First-principles data

| crystal | system | functional | remark | lower limit of log10 of the uptake rate on Mo(110) over that on SiO2 (150 °C) | lower limit of log10 of the uptake rate on Mo(110) over that on SiO2 (250 °C) | lower limit of log10 of the uptake rate on Mo(110) over that on SiO2 (350 °C) | upper limit of log10 of the uptake rate on Mo(110) over that on SiO2 (150 °C) | upper limit of log10 of the uptake rate on Mo(110) over that on SiO2 (250 °C) | upper limit of log10 of the uptake rate on Mo(110) over that on SiO2 (350 °C) |
|---|---|---|---|---|---|---|---|---|---|
| pristine Mo(110) compared to a-SiO2 with a surface OH density of 4.1 per nm² | initial uptake of tricarbonyl(cycloheptatriene)molybdenum after the inhibitor 3-hexyne (100 Pa; a layer with a one-molecule gap in each cell wherever it stays), precursor at 10 Pa | transition-state theory on optB88-vdW//r2SCAN+rVV10 (no better than guessing on published processes) | r2SCAN+rVV10 missed its lab check on sticking probabilities; first steps on ideal surfaces, not a film's selectivity; one patch of a glass that a learned potential made; the limits are for a further step that takes 1 s or no time; the slab has a lower form; this approach missed its lab check on selectivity; uptake on Mo(110) is rough; uptake on SiO2 may be too low | 0.0 | 2.8 | 2.9 | 3.7 | 6.5 | 8.0 |